[r2SCAN+rVV10 with HSE06 band edges] Ga4AlSb5 (No. 160), substitutional Mg impurity at the Al site, at the chemical potential limit most favorable to the defect: midgap formation energy = 0.30 eV
[r2SCAN with HSE06 band edges] Ag2ZnGeSe4 (No. 82), substitutional Mn impurity at the Zn site (remark: further charges may be stable; Its formation energy is below zero at every Fermi level, so either the crystal takes up this defect in bulk, or a competing phase that would limit it isn't listed): unpaired-electron count n_unp at a net charge of 0 = 5
[DFT-HSE06] Sr3ScSb3(001) slab (No. 14), terminated by Sr over Sb, from the bulk band edges: electron affinity = 1.86 eV
[DFT-r2SCAN] ScNiGe (No. 62), neutral vacant Ge site, under germanium-rich conditions: defect formation energy without geometry optimisation = 3.46 eV, change in total magnetic moment = 0.0 μ_B
[DFT-HSE06] SrCaSi (Pnma), interstitial Si: transition level ε(+/2+) measured from the VBM = 0.25 eV, transition level ε(+/2+) measured down from the CBM = 0.60 eV, transition level ε(0/+) measured from the VBM = 0.67 eV, transition level ε(0/+) measured down from the CBM = 0.19 eV
[r2SCAN+rVV10] InTaCl6 (No. 166): calculated SOC-corrected minimum direct gap = 2.43 eV
[DFT-HSE06] CuScHfSe4 (No. 74), substitutional Zr impurity at the Sc site (remark: further charges may be stable): transition level ε(0/+) measured from the VBM = 0.59 eV, transition level ε(0/+) measured down from the CBM = 0.00 eV
[DFT-r2SCAN] Sr3NF3(110) slab (No. 221), terminated by a half-occupied layer of Sr2F2 over SrNF, from the bulk band edges (remark: The ionisation energy lies outside the usual range, so it may be wrong): electron affinity = -0.10 eV
[DFT-r2SCAN] BaSr2AlO4F(101) slab (No. 140), terminated by a half-occupied layer of O2F over Sr, O, BaAl, O, Sr, O2F and Sr, from the bulk band edges: electron affinity = 0.06 eV
[DFT-HSE06] hafnium zirconate (No. 7), Mg-Sr pair (Mg(Hf)–Sr(Hf)), ordered mixed crystal (remark: the host may rearrange around Mg_Hf–Sr_Hf(+2); the host may rearrange around Mg_Hf(+1); a lower state of Mg_Hf(+1) may be missing; the host may rearrange around Sr_Hf(+1)): pair binding energy for Mg(Hf) (q = +1) + Sr(Hf) (q = +1) -> (Mg(Hf)–Sr(Hf)) (q = +2) (positive = bound) = 1.13 eV
[r2SCAN+rVV10 with HSE06 band edges] Cs2Ni3S4 (No. 194), substitutional Ba impurity at the Cs site, at the chemical potential limit most favorable to the defect (remark: further charges may be stable): midgap formation energy = 1.12 eV
[DFT-r2SCAN] orthorhombic BiBO, neutral vacant O site, Wyckoff position 4a at (0.21, 0.31, 0.54), O-rich limit: defect formation energy without geometry optimisation = 5.59 eV, change in total magnetic moment = 0.0 μ_B